{"compound": "cubic BaFeO3", "space_group": "Pm-3m", "method": "PBEsol", "near-Fermi-level density of states (DOS, window half-width ≈ 0.2 eV) [states/eV per atom]": 0.231, "spin polarisation near the Fermi level [%]": -22.74}
{"compound": "Ag3Fe3Ga2", "space_group": "Pmmm, orthorhombic", "method": "r2SCAN", "near-Fermi-level density of states (DOS, window half-width ≈ 0.2 eV) [states/eV per atom]": 0.668, "spin polarisation near the Fermi level [%]": -53.43, "maximum spin magnetic moment on a single atom [μB]": 2.950}